According to r²SCAN+rVV10, PbGd2Br2 (P-3m1) has a sizes of spin moments (with spin-orbit coupling, Gd) of 7.06 μB.

According to r²SCAN with HSE06 band edges, the V_{O} defect in SrAs2O6 (P-31m) has a zero phonon line (hole capture at charge +1) of 3.05 eV, a relaxation energy (hole capture at charge +1) of 1.92 eV, a mean phonon energy (hole capture at charge +1) of 50 meV, a lower bound on the Huang Rhys factor (hole capture at charge +1) of 38.4, a classical barrier to nonradiative capture (hole capture at charge +1) of 0.17 eV and an emission peak if radiative (hole capture at charge +1) of 1.14 eV.

At the HSE level, a randomly substituted solid solution of Gd0.5Er0.5VO4 (I41/amd) (remark: 4f levels left out) shows a calculated band gap of 4.50 eV.

According to r²SCAN with HSE06 band edges, the V_{In} defect in barium indium oxide (BaIn2O4) (P21/m) (site multiplicity 2, Wyckoff letter e, coordinates 0.84 0.25 0.89) has an emission width at 300 K (electron capture at charge -2) of 0.57 eV.

According to r²SCAN+rVV10, Ca2Ni intermetallic (Pnma) has a calculated layer band gap of 0.00 eV.

According to HSE, Be on Ga's site next to Te on Sb's site in zinc-blende GaSb (F-43m) has a net spin moment (charge 0) of 0 μB.

At the r²SCAN+rVV10 level, a randomly substituted solid solution of Zr0.857W0.143S2 (P-3m1) shows a mixing energy of 29.2 meV/atom, an interaction parameter of 0.716 eV per shared site, a net spin moment of 0.03 μB/atom, a density of 4.21 g/cm³ and a volume above Vegard's law of 0.2 %.

At the HSE level, C on O's site next to F on O's site in monoclinic HfO2 (P21/c) (remark: C_O–F_O(+7) has rearranged away from the named sites; C_O–F_O(+7) may not be converged; the host may rearrange around C_O(+6); C_O(+6) may not be converged) shows a binding energy (positive if they attract) (C_O(+6) + F_O(+1) → C_O–F_O(+7)) of -1.20 eV.

At the HSE level, the Pd_{La} defect in lanthanum zinc palladium oxide (La2ZnPdO6) (P21/c) shows a transition level above valence band (+1/0) of 0.90 eV, a transition level below conduction band (+1/0) of 2.04 eV, a transition level above valence band (0/-1) of 1.37 eV and a transition level below conduction band (0/-1) of 1.57 eV.

According to r²SCAN, a (110)-oriented CaZrSiO5 surface (C2/c) (O-terminated, with CaSiO, O and O beneath) has a filled surface states above valence top of 0.96 eV and a tensile surface stress averaged over directions of -2.2 N/m.

According to r²SCAN, Mg hopping between interstitial positions in Si (silicon) (2+ charge state) has a migration barrier (in all three dimensions) of 1.08 eV.

At the r²SCAN level, Sn as a dilute alloying solute in cubic Laves phase lanthanum dialuminide (remark: it replaces Al; with a chemical potential of -0.69 eV for the replaced atom) shows a heat of solution from its element of -0.83 eV.

According to r²SCAN with HSE06 band edges, interstitial O in Ruddlesden-Popper Ba2SnO4 (I4/mmm) (in the growth that favours it most) (remark: further charges may be stable) has a formation energy with Fermi level at valence band top (charge +1) of 1.03 eV, a formation energy with Fermi level at valence band top (charge 0) of 1.97 eV, a formation energy with Fermi level at valence band top (charge -1) of 4.79 eV and a formation energy with Fermi level at valence band top (charge -2) of 7.46 eV.

According to HSE, the Al_{Si} defect in CaAl2SiO6 (Cc) (remark: further charges may be stable) has a transition level above valence band (0/-1) of 0.98 eV and a transition level below conduction band (0/-1) of 5.66 eV.

According to r²SCAN with HSE06 band edges, interstitial Sb in La3Cu3Sb4 (I-43d) (in the growth that favours it most) has a formation energy with Fermi level in mid gap of 3.92 eV.

At the r²SCAN level, the (021) surface of NiSbF (Pmmn) (ending in NiSb over 2 F) shows an outer atoms move out from slab middle (Ni) of -1.74 Å and an outer atoms move out from slab middle (Sb) of -0.01 Å.